DFT results

double perovskite IrLuBa2O6; r2SCAN; imaginary dielectric function ε_2 (interband only) at 0.5 eV: 1.9; imaginary dielectric function ε_2 (interband only) at 0.75 eV: 0.30; imaginary dielectric function ε_2 (interband only) at 1 eV: 0.05; imaginary dielectric function ε_2 (interband only) at 1.25 eV: 0.00; imaginary dielectric function ε_2 (interband only) at 1.5 eV: 0.00; imaginary dielectric function ε_2 (interband only) at 2 eV: 0.73
PdAu2Ge4 (space group P2/m); r2SCAN; L* value: 85; CIELAB a*: -1; b* coordinate in CIELAB colour space: 3; CIELAB chroma C*: 4